First-principles data

Task: estimate the HSE06+MBD-FI (on r2SCAN+rVV10's structures) result for KHCO3 (space group P21/c, monoclinic) (scheme: MBD-FI, parts: layers) (remark: unreliable with an alkali metal).
Answer: exfoliation energy in HSE06+MBD-FI 57.2 meV/Å²

Task: estimate the HSE06+MBD-FI (on r2SCAN+U+rVV10's structures) result for Ni(ClO4)2 (space group R-3, rhombohedral) (scheme: MBD-FI, parts: layers).
Answer: exfoliation energy in HSE06+MBD-FI 5.4 meV/Å²

Q: What does HSE06+MBD-FI (on r2SCAN+rVV10's structures) give for VSe5 (space group Cmcm, orthorhombic) (scheme: MBD-FI, parts: layers)?
A: The exfoliation energy in HSE06+MBD-FI is 14.8 meV/Å².

Q: What does HSE06+MBD-FI (on r2SCAN+rVV10's structures) give for WSeS (space group P-3m1, trigonal) (scheme: MBD-FI, parts: layers)?
A: The exfoliation energy in HSE06+MBD-FI is 19.2 meV/Å².

Task: estimate the HSE06+MBD-FI (on r2SCAN+rVV10's structures) result for 1T-VSe2 (scheme: MBD-FI, parts: layers).
Answer: exfoliation energy in HSE06+MBD-FI 19.7 meV/Å²

Task: estimate the HSE06+MBD-FI (on r2SCAN+D4's structures) result for TaPtTe5 (space group Cmcm, orthorhombic) (scheme: MBD-FI, parts: layers).
Answer: exfoliation energy in HSE06+MBD-FI 18.98 meV/Å²

Task: estimate the HSE06+MBD-FI (on r2SCAN+rVV10's structures) result for ZnAs2O4 (space group P21/c, monoclinic) (scheme: MBD-FI, parts: layers).
Answer: exfoliation energy in HSE06+MBD-FI 14.5 meV/Å²

Task: estimate the HSE06+MBD-FI (on r2SCAN+rVV10's structures) result for orthorhombic PdS2 (space group Pbca) (scheme: MBD-FI, parts: layers).
Answer: exfoliation energy in HSE06+MBD-FI 24.1 meV/Å²

Task: estimate the HSE06+MBD-FI (on r2SCAN+rVV10's structures) result for GeSeS (space group P21/c) (scheme: MBD-FI, parts: layers).
Answer: exfoliation energy in HSE06+MBD-FI 11.1 meV/Å²